With B3LYP, we obtain for shcherbinaite (V$_{2}$O$_{5}$) a computed bandgap of 3.5 eV. In experiments on V2O5 (Pmmn), the band gap is 2.34 eV.
With LAK, we obtain for an isolated sheet of Sb$_{4}$S$_{3}$Te$_{3}$ (under an in-plane biaxial strain of +1%) a computed bandgap of 1.1 eV.
With hybrid DFT (HSE06), we obtain for monoclinic InScAl$_{2}$O$_{6}$ (P2$_{1}$/c) ((001) plane strained biaxially by +0.5%) a computed bandgap of 3.4 eV.
Calculations on monoclinic PbGeSi$_{4}$N$_{8}$ (Pm) with HSE06@PBE yield a computed bandgap of 2.7 eV.